| formula | case | theory | remark | result |
|---|---|---|---|---|
| I adsorbed on the Si-terminated (112) surface of tetragonal MoSi₂ with 14.5 preadsorbed O atoms per nm² | cell cross-section 1.24 nm^2 | rev-vdW-DF2 | this method missed its lab check on clean surfaces; the surface itself rearranges; the layer rearranges into a lower form than its reference; the layer has a lower arrangement that the search missed; may include a further rebuilding of the surface | adsorption energy ΔE_ads (exothermic negative) -3.61 eV; coverage-induced change in adsorption energy from the clean surface (positive if weaker) -0.89 eV |
| Al(EtCp) adsorbed on Al-terminated Ni2Al3(10-11) | - | r2SCAN+rVV10//rev-vdW-DF2 | the same calculation in rev-vdW-DF2 missed its lab check | adsorption energy ΔE_ads (exothermic negative) -2.13 eV; formation energy, ΔE_form, using solid Al, CH₄ gas and H₂ gas as references 6.92 eV |